Computed values

compound & symmetry & theory & theoretical bandgap energy [eV] \\
\hline
AlLuF6 & Fm-3m & HSE06 & 9.48 \\
NbHfLuO6 & C2/c & r2SCANh & 5.04 \\
CrVO4-type titanium(III) phosphate & - & HSE06 & 3.13 \\
Na2Ag2SiS4 & Fddd & HSE06 & 2.50 \\
LiCs2Br3 & I-4m2 & DD-r2SCANH with spin-orbit coupling & 7.38 \\
Rb5NaSe3 & Amm2 & HSE06 & 2.59 \\
IrLu5Sb3 & P63/mcm & r2SCAN & 0.00 \\
LuTaO4 (lutetium tantalate) & P21 & r2SCAN & 4.07 \\